GaAl3P2Sb2 (Cm) / PET-OMat-S (machine-learned potential) / transverse speed of sound in a polycrystal 2.948 km/s / elastic Debye temperature 333.0 K
CsRbCa2H6 (Fm-3m) / HSE06 hybrid DFT / transverse speed of sound in a polycrystal 2.757 km/s / elastic Debye temperature 338.3 K
Y3Fe2B2N3 (I4/mmm) / DFT (PBEsol) / transverse speed of sound in a polycrystal 4.317 km/s / elastic Debye temperature 627.0 K
Zn3Cd5SeTe7 (Pmm2) / SevenNet-0 (machine-learned potential) / transverse speed of sound in a polycrystal 1.422 km/s / elastic Debye temperature 148.9 K
Cs2RbCr3Se6 (Cm) / HSE06 hybrid DFT / transverse speed of sound in a polycrystal 2.314 km/s / elastic Debye temperature 258.3 K
Ba3Zn11 (Immm) / DFT (PBEsol) / transverse speed of sound in a polycrystal 1.667 km/s / elastic Debye temperature 202.2 K
Ba3Sr2SnS6 (C2) / PET-MAD-S 1.6 (machine-learned potential) / transverse speed of sound in a polycrystal 2.449 km/s / elastic Debye temperature 260.5 K
SrCaPd2P2 (Pmm2) / DFT (PBEsol) / transverse speed of sound in a polycrystal 2.522 km/s / elastic Debye temperature 307.6 K
ZrTi5BSb2 (Amm2) / PET-OMat-S (machine-learned potential) / transverse speed of sound in a polycrystal 3.395 km/s / elastic Debye temperature 432.0 K
Cd3Hg2SeS4 (Imm2) / Stillinger-Weber (force field) / transverse speed of sound in a polycrystal 2.275 km/s / elastic Debye temperature 256.4 K
K2Rb3AuO2Te (Pmm2) / MACE-MPA-0 (machine-learned potential) / transverse speed of sound in a polycrystal 1.702 km/s / elastic Debye temperature 176.3 K
CsRbSr2Sb2 (P4mm) / r2SCAN meta-GGA / transverse speed of sound in a polycrystal 1.358 km/s / elastic Debye temperature 125.1 K
Tl2AlGaSe4 (I-42m) / PBEsol+D3 / transverse speed of sound in a polycrystal 1.709 km/s / elastic Debye temperature 193.5 K
CrSnO4 (I-4m2) / DFT (PBEsol) / transverse speed of sound in a polycrystal 2.887 km/s / elastic Debye temperature 423.0 K
Cd5SeTe4 (Imm2) / DFT (PBEsol) / transverse speed of sound in a polycrystal 1.571 km/s / elastic Debye temperature 164.1 K
LaLu7Si8O28 (P1) / DFT (PBEsol) / transverse speed of sound in a polycrystal 3.281 km/s / elastic Debye temperature 478.8 K
TaNbMo12 (R-3) / DFT (PBEsol) / transverse speed of sound in a polycrystal 3.315 km/s / elastic Debye temperature 441.5 K
Co2Rh3PtNi2 (Cm) / PET-OMat-S (machine-learned potential) / transverse speed of sound in a polycrystal 2.871 km/s / elastic Debye temperature 404.6 K
Ti2TaMoCo12 (Fmm2) / EAM (force field) / transverse speed of sound in a polycrystal 2.224 km/s / elastic Debye temperature 323.0 K
Ti4Rh4As3P (P-43m) / r2SCAN meta-GGA / transverse speed of sound in a polycrystal 2.945 km/s / elastic Debye temperature 386.7 K
TaV2Ni6Zn3 (Cmmm) / HSE06 hybrid DFT / transverse speed of sound in a polycrystal 3.053 km/s / elastic Debye temperature 442.1 K
Be2Zn2TeS3 (Cm) / PET-MAD-S 1.6 (machine-learned potential) / transverse speed of sound in a polycrystal 3.212 km/s / elastic Debye temperature 399.3 K
Cu2InSb (Pmc2_1) / r2SCAN meta-GGA (remark: doubtful: it relaxed to a cell whose proportions differ from the given one's by over 8%) / transverse speed of sound in a polycrystal 1.396 km/s / elastic Debye temperature 175.5 K
Cs2Rb4Au6Sb3As (Pm) / PET-MAD-S 1.6 (machine-learned potential) / transverse speed of sound in a polycrystal 1.079 km/s / elastic Debye temperature 111.6 K